compound; case; theory; remark; result
CdTe (space group F-43m) doped with 2.3×10²⁰ cm⁻³ I occupying 1.56% of the Te sublattice; regular array of uncharged dopant atoms, r2SCAN+rVV10-optimized cell of the undoped host, spin-orbit effects omitted; TASK on r²SCAN geometries; the same calculation in HSE06 missed its lab check; "height of the Fermi level above the valence band top 2.621 eV; absorption-edge blueshift 0.709 eV; conduction-electron optical mass m_opt 0.300 m₀; unscreened plasma frequency 1.02 eV"
InSb (space group F-43m) doped with 9.0×10²⁰ cm⁻³ Se occupying 6.25% of the Sb sublattice; regular array of uncharged dopant atoms, r2SCAN+rVV10-optimized cell of the undoped host, spin-orbit effects omitted; TASK on r²SCAN geometries; "the same calculation in HSE06 missed its lab check; the Fermi level is uncertain; the sampled k-points may miss some valleys"; "height of the Fermi level above the valence band top 1.425 eV; absorption-edge blueshift 1.119 eV"
In2O3:Ti (Ia-3, [Ti] = 4.8×10²⁰ cm⁻³, 1.56% of In sites); charge-neutral periodic doping, site bonded to 6 oxygen atoms, cell fixed to the undoped r2SCAN lattice, dopant site symmetry 2, no spin-orbit interaction; TASK on r²SCAN geometries; "the same calculation in HSE06 missed its lab check; another form is close in energy, and other methods may prefer it"; "height of the Fermi level above the valence band top 3.419 eV; absorption-edge blueshift 0.763 eV; conduction-electron optical mass m_opt 0.361 m₀; unscreened plasma frequency 1.35 eV"
GaAlAs2:Si (P-4m2, 12.5% of Ga sites, [Si] = 1.4×10²¹ cm⁻³); ordered alloy, neutral dopants in a periodic supercell, undoped r2SCAN lattice parameters, without SOC; DFT-r2SCAN; "the same calculation in HSE06 missed its lab check; the sampled k-points may miss some valleys"; "height of the Fermi level above the valence band top 1.882 eV; absorption-edge blueshift 0.387 eV; conduction-electron optical mass m_opt 0.368 m₀; unscreened plasma frequency 2.26 eV"